Calculated properties

Sr3Cd2P4 [C2/m], C substituting for P (8-fold site), 1 in 16 by GGA-PBEsol (remark: doubtful: the moment doesn't fit the electron count, so bands are partly filled on this k-mesh) → net magnetic moment of the simulation cell (spin only) 0.556 μ_B, maximum site-projected spin moment 0.130 μ_B
palladium copper gallium oxide PdCuGaO4 [Imma, no. 74], neutral Cu antisite on the Pd site (CuPd), 28 atoms per supercell by GGA-PBEsol (remark: doubtful: the moment doesn't fit the electron count, so bands are partly filled on this k-mesh) → net magnetic moment of the simulation cell (spin only) 0.559 μ_B, maximum site-projected spin moment 0.247 μ_B